With PBEsol on HSE06 geometries, we obtain for the copper–vacancy complex (Cu_Zn–Vac_O) in zincite (ZnO) (charge 0, spin 1/2, about Cs symmetry, nucleus: O with 4 Zn at 1.97 to 2.01 Å, 3.12 Å from the atom with the most spin) (remark: this charge is never the stable one; not a gapped ground state in this method) an isotropic ¹⁷O hyperfine coupling a of -1.20 MHz, an axial ¹⁷O hyperfine coupling b (A∥ = a + 2b) of -1.35 MHz and a net spin on the atom (in its Voronoi cell) of 0.008 electrons.

Calculations on technetium substituting for gallium in beta-Ga2O3 (charge +3, spin 1/2, on the Ga site with 4 O at a mean 1.84 Å, about Cs symmetry, nucleus: O with 1 Tc at 1.73 Å and 2 Ga at 2.19 to 2.20 Å, 1.73 Å from the atom with the most spin) with r²SCAN on HSE06 geometries (remark: in a test radical the isotropic part was over 25% off the all-electron value) yield an isotropic ¹⁷O hyperfine coupling a of -11.5 MHz and an axial ¹⁷O hyperfine coupling b (A∥ = a + 2b) of -15.4 MHz.

With PBEsol on HSE06 geometries, we obtain for the gallium–vacancy complex (Ga_Hf–Vac_O) in HfZrO4 [Pc, No. 7] (polar orthorhombic phase, Hf and Zr in alternate (001) planes, charge 0, spin 1/2, on the O site with 2 Hf and 1 Zr at a mean 2.11 Å, about C1 symmetry, nucleus: O with 2 Zr at 2.09 to 2.21 Å, 1 Hf at 2.19 Å and 1 Ga at 2.27 Å, 2.27 Å from the atom with the most spin) (remark: this charge is never the stable one) an isotropic ¹⁷O hyperfine coupling a of -11.4 MHz, an axial ¹⁷O hyperfine coupling b (A∥ = a + 2b) of -2.34 MHz, a quadrupole coupling eQVzz/h of ¹⁷O of -1.67 MHz and a net spin on the atom (in its Voronoi cell) of 0.019 electrons.

With PBEsol on HSE06 geometries, we obtain for the aluminum–nitrogen complex (Al_Ti–N_O) in anatase (TiO2) (charge +1, spin 1/2, about Cs symmetry, nucleus: O with 3 Ti at 1.92 to 1.99 Å, 3.68 Å from the atom with the most spin, mean of 2 alike) an isotropic ¹⁷O hyperfine coupling a of -2.36 MHz, an axial ¹⁷O hyperfine coupling b (A∥ = a + 2b) of -1.37 MHz, a quadrupole coupling eQVzz/h of ¹⁷O of -0.83 MHz and a net spin on the atom (in its Voronoi cell) of 0.009 electrons.

Calculations on iridium substituting for germanium in rutile GeO2 [P42/mnm, No. 136] (charge +1, spin 1, about D2h symmetry, nucleus: O with 2 Ge at 1.91 Å and 1 Ir at 1.92 Å, 1.92 Å from the atom with the most spin, mean of 2 alike) with PBEsol on HSE06 geometries yield an isotropic ¹⁷O hyperfine coupling a of -1.22 MHz, an axial ¹⁷O hyperfine coupling b (A∥ = a + 2b) of -8.14 MHz, a quadrupole coupling eQVzz/h of ¹⁷O of 6.64 MHz and a net spin on the atom (in its Voronoi cell) of 0.137 electrons.

Calculations on Ti on Hf's site next to interstitial H in HfO2 [Pca21] (charge +2, spin 1/2, about C1 symmetry, nucleus: O with 3 Hf at 2.06 to 2.17 Å, 2.77 Å from the atom with the most spin) with PBEsol on HSE06 geometries (remark: the electron may be partly the host's own) yield an isotropic ¹⁷O hyperfine coupling a of -3.25 MHz, an axial ¹⁷O hyperfine coupling b (A∥ = a + 2b) of -7.02 MHz, a quadrupole coupling eQVzz/h of ¹⁷O of 0.80 MHz and a net spin on the atom (in its Voronoi cell) of 0.044 electrons.

With HSE, we obtain for Os on Al's site in α-Al2O3 [R-3c] (charge +1, spin 1, about C1 symmetry, nucleus: O with 3 Al at 1.85 to 2.00 Å and 1 Os at 1.98 Å, 1.98 Å from the atom with the most spin) (remark: not fully relaxed) an isotropic ¹⁷O hyperfine coupling a of -2.42 MHz, an axial ¹⁷O hyperfine coupling b (A∥ = a + 2b) of -5.71 MHz, a quadrupole coupling eQVzz/h of ¹⁷O of -3.72 MHz, a field-gradient asymmetry η of 0.33, a net spin on the atom (in its Voronoi cell) of 0.072 electrons and a net s spin on the atom (in its PAW sphere) of 0.001 electrons.

Calculations on Hf on Zr's site next to Nb on Zr's site in monoclinic ZrO2 [P21/c] (charge -1, spin 1, about C1 symmetry, nucleus: O with 3 Zr at 2.13 to 2.24 Å and 1 Nb at 2.21 Å, 2.21 Å from the atom with the most spin) with r²SCAN on HSE06 geometries (remark: in a test radical the isotropic part was over 25% off the all-electron value) yield an isotropic ¹⁷O hyperfine coupling a of -2.01 MHz and an axial ¹⁷O hyperfine coupling b (A∥ = a + 2b) of -2.24 MHz.

Calculations on Ga on Mg's site next to interstitial H in MgO [Fm-3m] (charge -1, spin 1/2, about C3v symmetry, nucleus: O with 6 Mg at 2.03 to 2.19 Å and 1 H at 2.09 Å, 3.7 Å from the atom with the most spin) with PBEsol on HSE06 geometries (remark: this charge is never the stable one) yield an isotropic ¹⁷O hyperfine coupling a of -18.3 MHz, an axial ¹⁷O hyperfine coupling b (A∥ = a + 2b) of -4.69 MHz, a quadrupole coupling eQVzz/h of ¹⁷O of 0.80 MHz and a net spin on the atom (in its Voronoi cell) of 0.028 electrons.

With HSE, we obtain for tin substituting for yttrium in bixbyite Y2O3 (charge -2, spin 1/2, on the Y site with 6 O at a mean 2.28 Å, about C3 symmetry, nucleus: O with 3 Y at 2.18 to 2.29 Å and 1 Sn at 2.39 Å, 2.39 Å from the atom with the most spin, mean of 3 alike) (remark: this charge is never the stable one) an isotropic ¹⁷O hyperfine coupling a of 0.11 MHz, an axial ¹⁷O hyperfine coupling b (A∥ = a + 2b) of -3.52 MHz, a quadrupole coupling eQVzz/h of ¹⁷O of -1.64 MHz, a field-gradient asymmetry η of 0.45, a net spin on the atom (in its Voronoi cell) of 0.031 electrons and a net p spin on the atom (in its PAW sphere) of 0.012 electrons.

With r²SCAN on HSE06 geometries, we obtain for the nitrogen–sodium complex (N_O–Na_i) in alpha-quartz SiO2 (charge -1, spin 1/2, about C1 symmetry, nucleus: O with 2 Si at 1.59 to 1.71 Å, 1.71 Å from the atom with the most spin) (remark: this charge is never the stable one; in a test radical the isotropic part was over 25% off the all-electron value) an isotropic ¹⁷O hyperfine coupling a of -140 MHz and an axial ¹⁷O hyperfine coupling b (A∥ = a + 2b) of -18.6 MHz.

With HSE, we obtain for Ge on La's site in hexagonal La2O3 [P-3m1] (charge -2, spin 1/2, about C1 symmetry, nucleus: O with 3 La at 2.24 to 2.33 Å, 2.66 Å from the atom with the most spin) (remark: this charge is never the stable one) an isotropic ¹⁷O hyperfine coupling a of -8.78 MHz, an axial ¹⁷O hyperfine coupling b (A∥ = a + 2b) of -5.71 MHz, a quadrupole coupling eQVzz/h of ¹⁷O of -1.31 MHz, a field-gradient asymmetry η of 0.79, a net spin on the atom (in its Voronoi cell) of 0.050 electrons and a net s spin on the atom (in its PAW sphere) of 0.001 electrons.

Calculations on the aluminum–fluorine complex (Al_Si–F_O) in zircon (ZrSiO4) (charge -1, spin 1/2, about Cs symmetry, nucleus: O with 1 Si at 1.62 Å and 2 Zr at 2.14 to 2.27 Å, 2.27 Å from the atom with the most spin) with PBEsol on HSE06 geometries yield an isotropic ¹⁷O hyperfine coupling a of 1.39 MHz, an axial ¹⁷O hyperfine coupling b (A∥ = a + 2b) of -0.26 MHz, a quadrupole coupling eQVzz/h of ¹⁷O of -2.68 MHz and a net spin on the atom (in its Voronoi cell) of 0.005 electrons.

With HSE, we obtain for gold substituting for tin in rutile SnO2 [P42/mnm, No. 136] (charge 0, spin 1/2, about C2h symmetry, nucleus: O with 1 Au at 2.03 Å and 2 Sn at 2.07 to 2.10 Å, 2.03 Å from the atom with the most spin, mean of 2 alike) an isotropic ¹⁷O hyperfine coupling a of -16.4 MHz, an axial ¹⁷O hyperfine coupling b (A∥ = a + 2b) of -5.58 MHz, a quadrupole coupling eQVzz/h of ¹⁷O of 9.31 MHz, a field-gradient asymmetry η of 0.72, a net spin on the atom (in its Voronoi cell) of 0.030 electrons and a net s spin on the atom (in its PAW sphere) of 0.002 electrons.